Calculated properties

According to HSE06 hybrid DFT, CsTlRuBr6 [P312] has a theoretical bandgap of 1.30 eV.
According to HSE06 hybrid DFT, Ba7H12At2 [P-6, no. 174] has a theoretical bandgap of 3.92 eV.